Calculated properties

PBE0 run on EuF2 in Fm-3m finished: m_spin(Eu) = 6.82 Bohr magnetons
DFT (LDA) run on Eu₉MgB₂₀O₄₁S₂ in P6₃/m, hexagonal finished: m_spin(Eu) = 6.30 Bohr magnetons
DFT-PBEsol run on K₂EuGeSe₅ in P2₁/c, monoclinic finished: m_spin(Eu) = 6.70 Bohr magnetons
DFT-PBEsol run on EuPO4 in P21/c finished: m_spin(Eu) = 6.04 Bohr magnetons
r²SCAN0 run on KEuPSe4 in P21/m finished: m_spin(Eu) = 6.95 Bohr magnetons
DFT-r2SCAN run on EuBiW₂O₉ in Pnma, orthorhombic finished: m_spin(Eu) = 5.95 Bohr magnetons
LAK run on EuIr2Si2 in I4/mmm finished: m_spin(Eu) = 6.70 Bohr magnetons
rev-vdW-DF2 run on EuGa₂Se₄ in Fddd, orthorhombic finished: m_spin(Eu) = 6.81 Bohr magnetons